Computed values

Calculations on a vertically stacked bilayer of ZrSSe over ZrS$_2$ (ZrSSe ordered S-Zr-Se from below) at the midway point between AbC AbC and AbC BcA stacking (atomic planes listed from the bottom, A/B/C for anions, layers strained to share one in-plane unit cell) with optB86b-vdW (remark: not checked against measurements) yield an electrostatic potential step (vacuum above minus below) of -11.1 mV.
Calculations on a bilayer of SnSSe (Se-Sn-S from the bottom) on SnSSe (S-Sn-Se from the bottom) in AbC AcB stacking (sites lettered from the bottom, anions in capitals) with optB86b-vdW (remark: not checked against measurements) yield an electrostatic potential step (vacuum above minus below) of 12.0 mV, an interlayer shear mode of rigid layers of 18.6 cm-1, an interlayer breathing mode of rigid layers of 29.0 cm-1 and a mean electrostatic potential at the upper layer's atoms minus the lower's of 12.7 mV.
Calculations on an antiparallel bilayer of GaSe-type AlSe on ZrS2 in AbC CbbC stacking (atomic planes listed from the bottom, A/B/C for anions, layers strained to share one in-plane unit cell) with rev-vdW-DF2 (remark: not checked against measurements) yield an electrostatic potential step (vacuum above minus below) of 207.1 mV.
With optB86b-vdW, we obtain for an AbC CbA antiparallel heterostructure with CdCl$_2$ as the upper layer and ZrSe$_2$ as the lower layer (atomic planes listed from the bottom, A/B/C for anions, layers strained to share one in-plane unit cell) (remark: not checked against measurements) an electrostatic potential step (vacuum above minus below) of 90.9 mV.
With rev-vdW-DF2, we obtain for a bilayer of GaSe-type Ga2SSe (S-Ga-Ga-Se from the bottom) on GaSe in AbbA AccA stacking (atomic planes listed from the bottom, A/B/C for anions, layers strained to share one in-plane unit cell) (remark: not checked against measurements) an electrostatic potential step (vacuum above minus below) of 279.7 mV.
Calculations on a bilayer of GaSe-type Ga2SeTe (Te-Ga-Ga-Se from the bottom) on SnSe2 in AbC AccA stacking (atomic planes listed from the bottom, A/B/C for anions, layers strained to share one in-plane unit cell) with optB86b-vdW (remark: not checked against measurements; rough, as the gap is nearly or fully closed) yield an electrostatic potential step (vacuum above minus below) of 71.7 mV, an interlayer shear mode of rigid layers of 15.9 cm-1 and an interlayer breathing mode of rigid layers of 25.3 cm-1.
Calculations on a bilayer of α-In2Se3-type Al2Se3 (fourfold side down) midway between AbBcA BaAcB and AbBcA CbBaC stacking (anion positions in capital letters, lowest atomic plane first) with HSE06-D3(BJ) on r2SCAN+rVV10 geometries (remark: not checked against measurements) yield an electrostatic potential step (vacuum above minus below) of -3893.8 mV.
Calculations on a bilayer of H-MoSTe (S-Mo-Te from the bottom) in AbA CaC stacking (anion positions in capital letters, lowest atomic plane first) with rev-vdW-DF2 (remark: not checked against measurements; rough, as the gap is nearly or fully closed) yield an electrostatic potential step (vacuum above minus below) of 2558.3 mV, an interlayer shear mode of rigid layers of 15.1 cm-1 and an interlayer breathing mode of rigid layers of 29.8 cm-1.
Calculations on a bilayer of PtSSe (Se-Pt-S from the bottom) on SnS$_2$ in AbC AcB stacking (atomic planes listed from the bottom, A/B/C for anions, layers strained to share one in-plane unit cell) with rev-vdW-DF2 (remark: not checked against measurements) yield an electrostatic potential step (vacuum above minus below) of -620.1 mV, an interlayer shear mode of rigid layers of 17.8 cm-1 and an interlayer breathing mode of rigid layers of 30.2 cm-1.
With HSE06-D3(BJ) on r2SCAN+rVV10 geometries, we obtain for a bilayer of boron phosphide on WSSe (Se-W-S from the bottom) in AbA Bc stacking (sites lettered from the bottom, anions in capitals, strained to a common lattice) (remark: not checked against measurements) an electrostatic potential step (vacuum above minus below) of -619.4 mV.
Calculations on a bilayer of GaSe-type GaInSe2 (Se-In-Ga-Se from the bottom) on ZrSe2 in AbC AbbA stacking (sites lettered from the bottom, anions in capitals, strained to a common lattice) with rev-vdW-DF2 (remark: not checked against measurements) yield an electrostatic potential step (vacuum above minus below) of 298.7 mV, an interlayer shear mode of rigid layers of 15.0 cm-1 and an interlayer breathing mode of rigid layers of 28.3 cm-1.
Calculations on monolayer SnSSe on monolayer GaSe, S-Sn-Se from the bottom, in AbbA AcB stacking (atomic planes listed from the bottom, A/B/C for anions, layers strained to share one in-plane unit cell) with rev-vdW-DF2 (remark: not checked against measurements) yield an electrostatic potential step (vacuum above minus below) of 277.8 mV.